First-principles data

formula  case  functional  remark  result
Ruddlesden-Popper Sr5Ti4O13  (001) film clamped to the lattice of LaNiO3, space group Ccce, the ideal Ruddlesden-Popper cell's axes a ≤ b  PBEsol  not checked against measurements  lattice parameter a 3.796 Å; b 3.796 Å; length of lattice vector c 36.524 Å; volume per formula unit 263.09 Å^3; average cation–anion–cation bond angle between linked octahedra 169.5 °
perovskite KTaO$_{3}$ with 4 Ta replaced by Nb in a supercell of 8 formula units  unstressed Cc phase, one quasi-random configuration, a ≤ b ≤ c in the pseudocubic frame  PBEsol  not checked against measurements  lattice parameter a 3.993 Å; b 3.995 Å; length of lattice vector c 3.995 Å; volume per formula unit 63.71 Å^3; average cation–anion–cation bond angle between linked octahedra 174.9 °
layered hexagonal (held flat) ZnO with Li on 25% of the cation sites and Al on 25% of the cation sites  stress-free, one quasi-random Zn24Li12Al12O48 cell  LDA  not checked against measurements  lattice parameter a 3.346 Å; unit-cell dimension along the c axis 4.163 Å
(Ti, C)-codoped rock-salt Al$_{0.75}$Sc$_{0.25}$N with 8.33% of the cations replaced by Ti and 8.33% of the anions by C  zero external stress, random alloy modelled by one Al$_{32}$Sc$_{12}$Ti$_{4}$C$_{4}$N$_{44}$ SQS  r2SCAN  not checked against measurements  lattice parameter a 4.207 Å
perovskite-type BaZrO$_{3}$ with 2 Ga on the Zr sublattice and 1 vacancy on the O sublattice per 8 formula units  lowest-energy arrangement found, fully relaxed cell, space group Amm2, pseudocubic a ≤ b ≤ c  LDA  not checked against measurements  lattice parameter a 4.081 Å; b 4.081 Å; length of lattice vector c 4.136 Å; volume per formula unit 68.88 Å^3; average cation–anion–cation bond angle between linked octahedra 169.2 °; maximum deviation from 90° of the angles between lattice vectors 0.1 °
perovskite-type BaZrO$_{3}$ co-doped on the Zr sublattice with 1 Sc and 1 Nb per 8 formula units  stress-free C2/m structure, most stable ordering found, pseudocubic frame with a ≤ b ≤ c  r2SCAN+rVV10  not checked against measurements; its symmetry isn't settled  lattice parameter a 4.173 Å; b 4.173 Å; length of lattice vector c 4.179 Å; volume per formula unit 72.77 Å^3; average cation–anion–cation bond angle between linked octahedra 179.3 °
NaCl-type ZnO with Al on 8.33% of cation sites, compensated by 4.17% cation-site vacancies  zero external stress, random alloy modelled by one Zn$_{42}$Al$_{4}$O$_{48}$ SQS  r2SCAN+rVV10  -  lattice parameter a 4.229 Å
layered hexagonal phase of AlN containing magnesium at 16.7% and titanium at 16.7% of the cation sites, constrained to stay flat  wz (0001) in-plane lattice, ε$_{∥}$ = -1%, 1 SQS, Al$_{32}$Mg$_{8}$Ti$_{8}$N$_{48}$  LDA  not checked against measurements  lattice parameter a 3.137 Å; unit-cell dimension along the c axis 4.391 Å